r2SCAN+rVV10 run on NH2 adsorption complex on hydroxylated α-Al2O3(1-102) (4.1 terminal OH/nm², 4.1 bridging OH/nm²), not dissociated, surface concentration 0.82E14 cm-2 finished: shortest N_ads–Al_surf bond distance = 1.95 angstrom, shortest H···O hydrogen-bond distance (adsorbate N-H donor) = 2.10 angstrom, largest N-H bond length change upon adsorption = -0.012 angstrom